First-principles data

crystal	case	functional	remark	result
low-density amorphous InGaZnO₄ (5.53 g/cm³)	O atom (bonded to 1 In and 2 Ga; 2.77 Å from the defect) at an O vacancy holding one H (charge -1; as H on metal; the missing O was bonded to 1 Ga and 2 Zn; nearest metals Ga at 1.8 Å, Zn at 2.1 Å, Zn at 2.6 Å, In at 2.9 Å and Ga at 3.1 Å)	r²SCAN	not checked against measurements; a learned potential made the glass; the structure isn't a minimum in HSE06; it may ionize in a larger cell; metals trap two of the electrons, and in HSE06 such forms are almost never as stable as charge +1; includes a lasting rearrangement of the glass; without the cell's charged background, about 0.2 eV higher per unit of positive charge; with the core hole its sign may differ	initial-state contribution to the O 1s binding energy shift from the average over O atoms in the defect-free film -0.19 eV; O 1s binding energy shift in the initial-state approximation, relative to the same atom without the defect -0.06 eV
non-crystalline SiO₂ with 4.1 surface OH groups per square nanometer	reaction [C2H3O2]* + MoO2Br2 → Br* + [C2H3O2]MoO2Br at a full inhibitor layer of acetic acid (bound by AcOH + OH* → C2H3O2* + H2O; 3.4 per nm²), supercell area 1.45 nm², p_gas = 10 Pa	transition-state theory on rev-vdW-DF2//r²SCAN+rVV10	not checked against measurements; a higher saddle may lie on the way; an unconfirmed saddle; one patch of a glass that a learned potential made; the slab has a lower form; with estimated vibrations	log10 of the first-order rate constant for reaction of the adsorbed species, in s⁻¹, at 400 °C 0.3